Relaxed structures from a DFT study of these cases:
- an O vacancy with added H near the interface of monoclinic HfO2(001) on amorphous SiO2
- an O vacancy near the interface of monoclinic HfO2(001) on amorphous SiO2

They can include metastable forms and reference structures, such as a clean host or a free molecule. Learned potentials proposed many of the starting structures, and made any amorphous part.

A periodic cell (HHf50O177Si39, net moment 1 μB), relaxed in r2SCAN:
267
Lattice="11.4649 0 0 0.1224 11.5557 0 0 0 26.6217" pbc="T T T"
O 0.517 4.079 0.037
O 10.474 1.836 0.083
O 2.866 8.642 0.074
O 7.921 8.854 0.1
O 3.429 11.315 0.072
O 1.161 6.724 0.196
O 6.108 4.159 0.274
O 2.752 2.291 0.485
O 9.642 5.286 0.545
O 0.571 9.305 0.496
O 7.436 0.26 0.597
O 5.447 7.011 0.728
Hf 5.661 11.412 0.665
Hf 3.537 6.782 0.932
Hf 9.974 9.024 0.963
Hf 0.757 2.237 1.209
Hf 7.718 4.504 1.209
Hf 9.1 0.802 1.386
Hf 4.692 3.192 1.366
Hf 2.386 10.099 1.536
Hf 0.115 5.583 1.579
O 3.579 4.902 1.729
Hf 6.8 8 1.661
O 1.166 0.316 1.756
O 8.283 2.705 1.783
O 5.821 9.735 1.86
O 10.611 7.361 1.985
O 5.447 1.449 2.341
O 7.724 6.172 2.439
O 10.105 10.7 2.376
O 0.888 3.774 2.531
O 3.265 8.356 2.547
O 10.788 1.755 2.725
O 8.59 8.681 2.697
O 6.267 4.028 2.795
O 1.651 6.277 2.819
O 3.828 10.973 2.765
O 3.517 2.859 3.21
O 10.312 5.129 3.233
O 8.118 0.575 3.263
O 1.225 9.744 3.259
O 5.863 7.592 3.47
Hf 0.191 0.012 3.64
Hf 7.119 2.309 3.67
Hf 2.594 4.624 3.687
Hf 9.467 6.982 3.692
Hf 4.81 9.361 3.732
Hf 3.948 1.062 4.015
Hf 10.829 3.363 4.148
Hf 6.291 5.697 4.148
Hf 1.748 7.94 4.118
Hf 8.641 10.314 4.077
O 1.911 0.804 4.388
O 6.626 10.055 4.428
O 8.826 3.045 4.498
O 4.293 5.399 4.451
O 11.199 7.572 4.545
O 5.843 1.331 5.018
O 10.522 10.562 5.024
O 1.284 3.648 5.089
O 8.193 5.94 5.099
O 3.62 8.263 5.138
O 11.127 1.481 5.326
O 8.913 8.404 5.33
O 4.345 10.738 5.332
O 6.571 3.799 5.369
O 2.039 6.088 5.41
O 3.573 2.055 5.89
O 1.333 8.977 5.914
O 8.256 11.318 5.909
O 10.47 4.391 5.956
O 5.919 6.61 6.002
Hf 1.57 1.753 6.274
Hf 8.445 4.073 6.345
Hf 10.811 8.638 6.313
Hf 6.251 10.983 6.277
Hf 3.903 6.363 6.365
Hf 9.874 0.444 6.696
Hf 5.298 2.765 6.711
Hf 3.076 9.664 6.727
Hf 0.75 5.067 6.777
Hf 7.655 7.363 6.758
O 2.103 11.457 7.016
O 8.961 2.264 7.135
O 4.332 4.538 7.123
O 6.679 9.145 7.063
O 11.284 6.865 7.207
O 6.192 1.061 7.648
O 10.855 10.299 7.618
O 1.628 3.359 7.7
O 3.955 7.97 7.74
O 8.549 5.681 7.759
O 0.072 1.316 7.946
O 4.75 10.536 7.914
O 6.999 3.643 7.986
O 2.416 5.92 8.038
O 9.309 8.227 7.966
O 8.805 0.116 8.511
O 4.249 2.432 8.529
O 1.99 9.32 8.516
O 11.13 4.709 8.622
O 6.536 7.029 8.578
Hf 7.888 1.913 8.907
Hf 5.628 8.813 8.906
Hf 1.069 11.136 8.857
Hf 3.285 4.207 8.97
Hf 10.185 6.526 9.004
Hf 4.691 0.602 9.274
Hf 9.368 9.859 9.303
Hf 0.125 2.9 9.379
Hf 2.455 7.551 9.435
Hf 7.076 5.273 9.459
O 2.69 0.261 9.648
O 7.376 9.519 9.689
O 5.04 4.883 9.844
O 9.611 2.448 9.907
O 0.5 7.11 9.9
O 6.58 0.839 10.245
O 11.245 10.157 10.17
O 1.986 3.175 10.302
O 9.036 5.324 10.435
O 4.397 7.739 10.384
O 0.446 1.004 10.536
O 5.121 10.225 10.503
O 7.314 3.305 10.554
O 9.733 8.001 10.61
O 2.776 5.609 10.651
O 4.302 1.614 11.065
O 2.083 8.78 11.145
O 8.949 10.919 11.128
O 11.219 3.855 11.345
Hf 2.3 1.19 11.517
O 6.635 6.052 11.467
Hf 9.189 3.626 11.648
Hf 4.63 5.885 11.612
Hf 7.044 10.413 11.579
Hf 0.114 8.249 11.698
Hf 6.115 2.185 11.79
Hf 10.735 11.539 11.802
Hf 8.411 7.011 11.879
Hf 3.848 9.424 11.894
Hf 1.494 4.564 12.058
O 7.469 8.665 12.324
O 3.011 11.105 12.318
O 4.977 3.833 12.505
O 1.334 6.768 12.641
O 11.031 9.854 12.683
O 9.624 1.625 12.81
O 2.507 2.856 12.84
O 7.187 0.628 12.872
O 3.918 7.658 12.998
O 0.699 0.644 13.125
O 7.59 3.036 13.081
O 9.166 5.066 13.099
O 10.334 7.197 13.095
O 5.454 10.453 13.079
O 3.219 5.337 13.306
Si 3.959 3.064 13.543
O 4.756 1.556 13.598
Si 8.229 1.653 13.648
Si 2.638 6.826 13.611
H 0.563 4.591 13.672
Si 5.024 0.008 14.222
Si 9.828 6.066 14.182
O 1.577 9.778 14.268
Si 0.833 11.264 14.431
O 8.488 6.84 14.764
O 10.782 11.031 15.028
O 3.83 3.436 15.069
O 2.251 7.364 15.094
O 3.917 10.975 15.052
O 8.195 1.623 15.273
O 6.117 0.206 15.389
O 10.529 5.474 15.541
Si 1.589 8.771 15.554
O 1.525 0.378 15.691
O 8.95 9.225 15.867
O 11.5 8.662 16.003
Si 8.424 7.708 16.12
Si 10.409 9.879 16.104
Si 6.875 1.351 16.224
Si 2.906 11.091 16.288
O 5.985 2.708 16.409
Si 4.584 3.54 16.478
O 6.912 7.705 16.615
O 4.768 5.127 16.724
O 2.444 9.572 16.689
Si 10.486 5.857 17.144
O 9.326 6.985 17.267
O 3.451 0.297 17.534
O 0.456 6.476 17.537
O 3.545 2.949 17.556
O 10.472 10.549 17.555
O 7.208 0.777 17.699
O 4.638 7.678 17.687
O 6.359 9.901 17.833
Si 4.34 6.094 17.95
Si 6.124 8.316 17.877
O 10.217 4.691 18.279
Si 3.12 1.639 18.388
O 2.812 5.903 18.356
Si 7.082 11.067 18.704
O 1.551 1.621 18.75
Si 1.375 6.384 18.86
Si 10.155 10.658 19.125
O 5.266 5.591 19.17
O 6.674 7.806 19.323
O 8.538 10.672 19.318
O 1.466 7.807 19.592
O 10.752 0.439 19.666
O 4.047 1.659 19.694
Si 10.842 4.43 19.793
O 0.735 5.307 19.876
O 10.834 9.407 19.904
O 6.02 11.323 19.893
Si 0.478 1.486 19.963
O 11.2 2.899 20.09
Si 6.251 6.454 20.102
O 7.533 5.549 20.398
Si 0.821 8.968 20.488
O 1.889 10.198 20.479
Si 4.907 0.75 20.705
O 9.884 4.861 21.026
O 1.309 1.051 21.306
O 5.944 1.702 21.487
O 5.452 6.787 21.476
Si 8.415 5.031 21.644
O 3.905 11.536 21.62
Si 2.293 11.259 21.654
O 5.244 4.164 21.949
O 0.625 8.495 22.029
O 7.785 3.612 22.186
Si 6.287 2.994 22.371
Si 5.033 5.656 22.555
O 8.355 6.182 22.805
O 3.537 5.794 23.078
O 1.787 10.595 23.065
Si 0.783 9.329 23.407
O 6.003 5.775 23.845
O 6.045 2.469 23.892
O 10.803 9.821 23.917
Si 7.371 6.576 24.053
O 10.101 0.695 24.306
O 1.666 4.712 24.34
O 7.064 8.137 24.281
O 11.23 2.973 24.395
Si 3.188 5.17 24.543
O 8.285 10.365 24.456
O 3.51 1.414 24.564
O 1.327 8.371 24.585
O 10.649 5.473 24.753
Si 9.806 10.748 24.773
Si 4.782 2.421 24.881
O 4.098 3.873 24.906
Si 0.301 4.353 25.053
Si 11.072 1.599 25.184
Si 7.257 9.412 25.284
O 8.086 6.007 25.402
O 1.103 1.042 25.64
O 3.44 6.222 25.684
O 5.933 10.218 25.686
Si 9.658 6.201 25.798
Si 2.733 1.079 25.955
O 10.11 7.715 25.989
Si 1.367 8.207 26.186
O 5.19 1.825 26.351
O 9.964 10.756 26.39

A periodic cell (HHf50O177Si39, charge +2, net moment 1 μB), relaxed in r2SCAN:
267
Lattice="11.4649 0 0 0.1224 11.5557 0 0 0 26.6217" pbc="T T T"
O 0.507 4.059 0.012
O 2.868 8.623 0.04
O 10.47 1.814 0.053
O 7.931 8.858 0.104
O 3.429 11.296 0.063
O 1.167 6.704 0.18
O 6.09 4.145 0.258
O 2.753 2.271 0.476
O 0.58 9.286 0.465
O 7.438 0.256 0.586
O 9.652 5.267 0.553
Hf 5.663 11.402 0.645
O 5.47 7.001 0.718
Hf 3.556 6.774 0.888
Hf 9.987 9.013 0.936
Hf 0.757 2.228 1.17
Hf 7.71 4.503 1.174
Hf 4.685 3.18 1.341
Hf 9.106 0.792 1.354
Hf 0.125 5.573 1.547
Hf 2.39 10.085 1.498
Hf 6.822 7.991 1.647
O 1.167 0.301 1.736
O 3.582 4.899 1.716
O 8.281 2.701 1.764
O 5.846 9.729 1.865
O 10.625 7.353 1.976
O 5.462 1.453 2.344
O 7.743 6.164 2.432
O 10.115 10.697 2.365
O 0.904 3.768 2.506
O 3.282 8.357 2.527
O 10.798 1.753 2.706
O 8.607 8.674 2.707
O 3.839 10.969 2.747
O 6.279 4.038 2.782
O 1.657 6.28 2.801
O 3.527 2.856 3.2
O 10.342 5.131 3.24
O 1.236 9.738 3.24
O 8.129 0.567 3.253
O 5.883 7.586 3.469
Hf 0.206 0.002 3.601
Hf 7.132 2.305 3.63
Hf 2.614 4.629 3.644
Hf 9.498 6.977 3.674
Hf 4.83 9.356 3.701
Hf 3.968 1.057 3.98
Hf 10.852 3.356 4.107
Hf 6.323 5.696 4.123
Hf 1.765 7.939 4.079
Hf 8.663 10.313 4.054
O 1.926 0.799 4.372
O 4.319 5.407 4.436
O 6.651 10.037 4.441
O 8.847 3.042 4.478
O 11.22 7.598 4.532
O 5.863 1.321 5.013
O 10.54 10.559 5.02
O 1.302 3.646 5.067
O 8.22 5.935 5.092
O 3.639 8.257 5.123
O 11.141 1.478 5.315
O 4.369 10.737 5.322
O 6.591 3.791 5.351
O 2.051 6.083 5.375
O 8.942 8.399 5.365
O 3.59 2.058 5.869
O 1.364 8.98 5.908
O 8.28 11.324 5.908
O 10.497 4.363 5.954
O 5.961 6.611 6.026
Hf 1.592 1.762 6.226
Hf 8.478 4.068 6.295
Hf 3.93 6.372 6.306
Hf 10.848 8.646 6.299
Hf 6.282 10.979 6.257
Hf 9.898 0.448 6.66
Hf 5.318 2.748 6.658
Hf 0.777 5.069 6.721
Hf 7.699 7.36 6.75
Hf 3.11 9.682 6.689
O 2.127 11.476 7.01
O 8.967 2.262 7.134
O 4.364 4.536 7.09
O 6.741 9.153 7.102
O 11.262 6.834 7.156
O 10.872 10.32 7.624
O 6.225 1.07 7.652
O 1.645 3.369 7.683
O 8.569 5.662 7.749
O 4.019 7.982 7.72
O 0.091 1.33 7.949
O 4.787 10.547 7.921
O 6.992 3.64 7.967
O 2.454 5.941 7.966
O 9.359 8.223 8.048
O 8.82 0.125 8.516
O 4.271 2.437 8.508
O 2.036 9.363 8.485
O 11.175 4.723 8.653
O 6.661 7.048 8.664
Hf 1.11 11.152 8.826
Hf 7.887 1.912 8.881
Hf 3.322 4.209 8.886
Hf 5.68 8.832 8.914
Hf 10.243 6.516 8.991
Hf 4.724 0.618 9.267
Hf 0.157 2.891 9.346
Hf 2.552 7.58 9.325
Hf 9.378 9.908 9.294
Hf 7.05 5.202 9.367
O 2.716 0.293 9.647
O 0.52 7.249 9.747
O 5.04 4.909 9.813
O 7.435 9.494 9.763
O 9.633 2.513 9.891
O 11.28 10.114 10.177
O 6.61 0.854 10.26
O 2.018 3.196 10.266
O 8.912 5.419 10.393
O 4.432 7.785 10.354
O 7.318 3.324 10.528
O 2.691 5.779 10.545
O 5.191 10.254 10.509
O 0.459 0.996 10.563
O 9.73 7.816 10.811
O 4.335 1.645 11.075
O 2.158 8.812 11.077
O 8.997 10.947 11.141
O 11.287 3.879 11.411
Hf 2.34 1.169 11.53
O 6.65 6.109 11.45
Hf 0.23 8.407 11.49
Hf 9.247 3.667 11.573
Hf 4.573 5.828 11.604
Hf 7.093 10.455 11.606
Hf 6.142 2.225 11.804
Hf 1.723 4.563 11.851
Hf 3.928 9.421 11.88
Hf 10.774 11.542 11.866
Hf 8.312 6.984 12.05
O 3.028 11.071 12.296
O 7.521 8.707 12.422
O 5.043 3.858 12.621
O 1.202 6.826 12.672
O 11.008 9.786 12.676
O 9.69 1.64 12.822
O 7.229 0.714 12.866
O 2.534 2.841 12.853
O 7.737 3.132 13.032
O 9.361 5.255 12.992
O 3.867 7.648 12.975
O 5.484 10.473 13.091
O 0.728 0.593 13.183
O 3.068 5.359 13.297
O 4.803 1.56 13.609
Si 3.989 3.036 13.582
Si 2.576 6.88 13.612
Si 8.29 1.722 13.651
H 0.086 6.897 13.752
O 10.675 7.115 14.143
Si 5.06 0.019 14.249
O 1.565 9.755 14.326
Si 9.687 5.869 14.454
Si 0.836 11.238 14.514
O 8.301 6.726 14.694
O 10.769 10.977 15.043
O 3.794 3.447 15.089
O 2.202 7.36 15.11
O 3.913 11.078 15.061
O 8.194 1.702 15.267
O 6.185 0.191 15.378
Si 1.63 8.794 15.649
O 10.145 4.957 15.71
O 1.502 0.34 15.785
O 9.016 9.077 15.755
Si 8.348 7.648 16.078
Si 10.393 9.84 16.148
Si 6.885 1.367 16.232
O 0.141 8.755 16.264
Si 2.947 11.119 16.344
O 5.954 2.7 16.39
Si 4.564 3.551 16.505
O 6.852 7.738 16.579
O 4.762 5.134 16.747
O 2.6 9.563 16.7
Si 10.295 5.606 17.243
O 9.225 6.83 17.176
O 0.314 6.2 17.454
O 3.457 0.343 17.59
O 3.526 2.974 17.586
O 10.209 10.566 17.552
O 7.205 0.784 17.699
O 4.614 7.677 17.714
O 6.365 9.893 17.85
Si 6.101 8.313 17.893
Si 4.294 6.098 17.974
O 2.735 5.926 18.277
Si 3.081 1.683 18.442
O 10.029 4.576 18.468
Si 7.033 11.091 18.725
O 1.503 1.667 18.764
Si 1.262 6.295 18.78
Si 10.051 10.679 19.15
O 5.188 5.593 19.217
O 6.688 7.75 19.301
O 1.246 7.755 19.445
O 8.45 10.727 19.429
O 10.716 0.444 19.613
O 3.967 1.718 19.772
O 5.914 11.36 19.843
Si 10.796 4.37 19.928
O 0.698 5.231 19.854
O 10.743 9.421 19.895
Si 0.445 1.458 19.987
Si 6.241 6.422 20.117
O 11.168 2.853 20.244
O 7.524 5.511 20.414
Si 0.724 8.91 20.433
O 1.846 10.095 20.434
Si 4.837 0.751 20.726
O 9.888 4.868 21.162
O 1.273 0.948 21.293
O 5.891 1.661 21.532
O 5.475 6.777 21.505
Si 2.256 11.154 21.616
O 3.859 11.462 21.593
Si 8.382 5.007 21.692
O 5.247 4.151 21.957
O 0.558 8.415 21.974
O 7.772 3.57 22.195
Si 6.27 2.966 22.383
Si 5.024 5.64 22.565
O 8.294 6.149 22.854
O 1.758 10.49 23.026
O 3.515 5.767 23.055
Si 0.741 9.24 23.36
O 6.046 2.468 23.915
O 5.948 5.755 23.893
O 10.776 9.753 23.897
Si 7.32 6.545 24.1
O 10.122 0.65 24.272
O 1.635 4.726 24.323
O 7.04 8.11 24.316
O 11.229 2.945 24.367
O 8.274 10.35 24.448
Si 3.166 5.15 24.519
O 1.299 8.297 24.549
O 3.514 1.38 24.552
O 10.603 5.436 24.741
Si 9.805 10.712 24.744
Si 4.769 2.404 24.876
O 4.054 3.842 24.907
Si 0.276 4.333 25.024
Si 11.073 1.57 25.152
Si 7.254 9.4 25.282
O 8.049 5.979 25.456
O 1.104 1.03 25.635
O 3.446 6.201 25.661
O 5.928 10.203 25.692
Si 9.639 6.174 25.798
Si 2.734 1.059 25.939
O 10.098 7.686 25.988
Si 1.368 8.179 26.151
O 5.178 1.806 26.351
O 9.967 10.736 26.368

A periodic cell (HHf50O177Si39, net moment 1 μB), relaxed in r2SCAN:
267
Lattice="11.4649 0 0 0.1224 11.5557 0 0 0 26.6217" pbc="T T T"
O 10.495 1.839 0.113
O 0.537 4.084 0.059
O 2.879 8.648 0.095
O 7.935 8.827 0.111
O 3.448 11.324 0.089
O 1.175 6.734 0.212
O 6.157 4.167 0.308
O 2.781 2.299 0.512
O 9.641 5.303 0.526
O 0.585 9.312 0.52
O 7.452 0.249 0.629
Hf 5.679 11.401 0.683
O 5.455 7.011 0.761
Hf 3.544 6.782 0.954
Hf 9.991 9.018 0.984
Hf 0.782 2.236 1.231
Hf 7.761 4.493 1.252
Hf 9.123 0.789 1.411
Hf 4.726 3.195 1.388
Hf 0.129 5.586 1.59
Hf 2.404 10.101 1.555
Hf 6.818 7.991 1.685
O 1.187 0.316 1.779
O 8.307 2.688 1.814
O 3.606 4.9 1.751
O 5.848 9.729 1.89
O 10.627 7.357 2.01
O 5.469 1.448 2.364
O 10.128 10.691 2.408
O 7.746 6.168 2.473
O 0.907 3.776 2.55
O 3.285 8.355 2.571
O 10.812 1.751 2.748
O 8.61 8.673 2.729
O 6.292 4.024 2.829
O 1.671 6.275 2.828
O 3.852 10.969 2.782
O 3.541 2.858 3.233
O 10.32 5.119 3.238
O 8.141 0.563 3.294
O 1.245 9.74 3.281
O 5.886 7.585 3.505
Hf 0.208 0.006 3.664
Hf 7.139 2.297 3.695
Hf 2.614 4.621 3.704
Hf 9.488 6.974 3.72
Hf 4.83 9.354 3.754
Hf 3.968 1.058 4.032
Hf 1.766 7.935 4.137
Hf 8.662 10.305 4.107
Hf 10.852 3.357 4.165
Hf 6.314 5.691 4.183
O 1.93 0.797 4.409
O 8.848 3.047 4.513
O 4.315 5.399 4.476
O 6.647 10.04 4.458
O 11.221 7.557 4.575
O 5.86 1.319 5.039
O 1.302 3.641 5.106
O 8.219 5.931 5.132
O 10.545 10.553 5.056
O 3.641 8.253 5.163
O 11.142 1.473 5.346
O 6.594 3.786 5.393
O 2.054 6.079 5.423
O 8.941 8.389 5.38
O 4.365 10.729 5.353
O 3.588 2.048 5.908
O 1.356 8.969 5.934
O 8.274 11.296 5.939
O 10.491 4.384 5.978
O 5.951 6.589 6.064
Hf 1.584 1.744 6.293
Hf 6.271 10.962 6.304
Hf 8.47 4.059 6.363
Hf 3.919 6.36 6.382
Hf 10.841 8.622 6.353
Hf 9.897 0.421 6.722
Hf 5.311 2.753 6.72
Hf 0.768 5.066 6.801
Hf 7.694 7.346 6.804
Hf 3.098 9.659 6.751
O 2.122 11.448 7.039
O 8.951 2.235 7.131
O 4.355 4.535 7.137
O 6.701 9.12 7.098
O 11.312 6.862 7.257
O 6.201 1.05 7.663
O 1.644 3.357 7.713
O 10.872 10.277 7.657
O 8.574 5.649 7.801
O 3.996 7.958 7.77
O 4.77 10.524 7.937
O 0.091 1.297 7.96
O 7.003 3.633 8.004
O 2.438 5.921 8.046
O 9.341 8.197 8.037
O 8.821 0.089 8.534
O 4.27 2.439 8.542
O 2.006 9.314 8.528
O 11.149 4.712 8.659
O 6.659 7.035 8.7
Hf 7.892 1.875 8.91
Hf 1.082 11.124 8.887
Hf 3.316 4.213 8.981
Hf 5.656 8.813 8.951
Hf 10.223 6.518 9.086
Hf 4.685 0.605 9.292
Hf 0.158 2.891 9.394
Hf 9.377 9.832 9.364
Hf 7.086 5.206 9.464
Hf 2.501 7.557 9.457
O 2.69 0.283 9.661
O 7.382 9.553 9.72
O 9.62 2.449 9.859
O 5.078 4.874 9.877
O 0.528 7.069 9.959
O 11.263 10.12 10.22
O 6.576 0.843 10.265
O 2.029 3.207 10.303
O 4.426 7.765 10.396
O 7.316 3.291 10.545
O 8.96 5.399 10.468
O 5.125 10.25 10.515
O 0.448 0.988 10.557
O 2.828 5.691 10.635
O 9.68 7.943 10.713
O 4.298 1.63 11.078
O 2.1 8.799 11.142
O 8.961 10.952 11.151
O 11.255 3.746 11.334
Hf 2.289 1.246 11.549
O 6.687 6.107 11.514
Hf 9.216 3.586 11.605
Hf 7.044 10.474 11.597
Hf 4.672 5.894 11.66
Hf 0.117 8.258 11.713
Hf 6.103 2.207 11.807
Hf 10.748 11.524 11.848
Hf 3.851 9.473 11.903
Hf 1.513 4.714 11.98
Hf 8.38 7.028 12.322
O 7.504 8.75 12.346
O 2.996 11.145 12.327
O 4.972 3.848 12.518
O 1.428 6.889 12.724
O 10.994 9.822 12.732
O 9.614 1.63 12.806
O 7.178 0.672 12.889
O 2.469 2.89 12.882
O 4.019 7.723 13.017
O 7.594 3.076 13.06
O 10.453 7.06 13.125
O 5.443 10.503 13.089
O 0.673 0.653 13.17
O 9.472 4.804 13.161
O 3.28 5.409 13.324
O 4.737 1.588 13.612
Si 3.931 3.094 13.552
Si 8.225 1.702 13.656
H 0.55 4.783 13.723
Si 2.753 6.909 13.659
Si 10.696 5.588 13.843
Si 5.013 0.047 14.243
O 8.044 6.859 14.294
O 1.608 9.827 14.295
Si 0.828 11.289 14.488
O 3.834 3.484 15.078
O 2.368 7.43 15.147
O 3.914 11.013 15.084
O 10.789 11.012 15.084
O 8.19 1.671 15.28
O 6.117 0.249 15.396
O 10.719 5.415 15.464
O 8.982 9.039 15.475
Si 1.626 8.812 15.575
O 1.522 0.436 15.725
Si 8.24 7.595 15.698
O 11.535 8.618 15.947
Si 10.34 9.731 15.985
Si 6.874 1.388 16.238
Si 2.904 11.149 16.321
O 5.99 2.75 16.422
O 6.813 7.812 16.405
Si 4.598 3.599 16.48
O 4.778 5.186 16.72
O 2.421 9.639 16.735
O 9.072 6.768 16.845
Si 10.365 5.826 17.004
O 10.158 10.246 17.49
O 3.46 0.369 17.553
O 3.554 3.025 17.563
O 0.165 6.625 17.614
O 4.601 7.731 17.626
O 7.197 0.792 17.706
Si 6.124 8.309 17.761
O 6.376 9.894 17.839
Si 4.216 6.17 17.886
O 10.117 4.633 18.122
O 2.637 6.018 18.09
Si 3.108 1.721 18.386
O 1.529 1.713 18.689
Si 7.044 11.082 18.713
Si 1.235 6.373 18.789
Si 10.066 10.56 19.057
O 4.986 5.663 19.213
O 6.678 7.688 19.169
O 10.782 0.343 19.382
O 8.478 10.71 19.395
Si 10.745 4.357 19.631
O 3.995 1.741 19.717
O 0.695 5.149 19.698
O 1.378 7.699 19.679
Si 0.4 1.45 19.825
O 10.767 9.364 19.905
O 5.935 11.36 19.855
O 11.018 2.808 19.963
Si 6.149 6.423 20.029
O 7.379 5.43 20.292
Si 0.744 8.914 20.507
O 1.832 10.126 20.461
Si 4.836 0.776 20.693
O 9.799 4.863 20.85
O 1.185 0.997 21.192
O 5.876 1.689 21.515
Si 8.344 5.005 21.517
O 5.469 6.807 21.459
Si 2.205 11.241 21.592
O 3.811 11.549 21.568
O 5.235 4.175 21.968
O 7.772 3.589 22.13
O 0.548 8.489 22.061
Si 6.271 2.99 22.366
Si 5.046 5.683 22.547
O 8.315 6.187 22.654
O 1.717 10.618 23.031
O 3.558 5.815 23.101
Si 0.748 9.34 23.421
O 6.025 5.816 23.829
O 6.076 2.477 23.901
Si 7.415 6.597 23.963
O 10.777 9.817 23.964
O 7.125 8.158 24.241
O 10.118 0.704 24.34
O 11.233 2.987 24.422
O 1.725 4.659 24.366
O 8.277 10.407 24.505
O 3.538 1.437 24.588
Si 3.232 5.172 24.562
O 1.338 8.406 24.6
O 10.735 5.511 24.761
Si 9.802 10.767 24.813
Si 4.823 2.431 24.903
O 4.163 3.894 24.941
Si 0.344 4.357 25.07
Si 11.089 1.613 25.212
O 8.165 6.017 25.28
Si 7.271 9.399 25.294
O 1.127 1.067 25.665
O 3.452 6.229 25.706
O 5.939 10.186 25.718
Si 9.696 6.217 25.774
Si 2.761 1.095 25.975
O 10.144 7.728 26.007
Si 1.378 8.219 26.2
O 5.227 1.829 26.373
O 9.97 10.767 26.431
